r2SCAN ΔSCF on r2SCAN+rVV10 geometries predicts that a surface Al atom (bonded to 3 O, and to O of the adsorbate; 0.3 Å above the adsorbate-free surface's top heavy atom) beside intact adsorbed WOCl4 on bare α-Al$_{2}$O$_{3}$ (0001) substrate (coverage 0.73 per nm²) (remark: its lab check passed, but had no case like this; partly dissociated, with a bond stretched by over 18%; its calibration, in a metal, may not carry over; at best metastable, as a reacted form is lower; a bond of the surface opens) has an Al 2p3/2 binding energy (referenced to the vacuum level of the adsorbate-free surface, calibrated to one measured line) of 78.78 eV.

r2SCAN ΔSCF on r2SCAN+rVV10 geometries predicts that a surface Al atom (bonded to F and 3 N; 1.7 Å below the adsorbate-free surface's top heavy atom) beside intact adsorbed GaMe3 on AlN(0001), with three F for every four top Al atoms (coverage 1.00 per nm²) (remark: its lab check passed, but had no case like this; the slab has an unscreened polarization field; the slab's own field lowers the top's lines by roughly 0.55 eV against the substrate's; its calibration, in a metal, may not carry over; at best metastable, as a reacted form is lower; a bond of the surface opens) has an Al 2p3/2 binding energy (referenced to the vacuum level of the adsorbate-free surface, calibrated to one measured line) of 79.60 eV.